First-principles data

| Compound | Method | Remark | As–V pair migration energy (Rh sites) [eV] |
|---|---|---|---|
| lattice diffusion of As in Rh | r²SCAN | this method missed its lab check | 1.32 |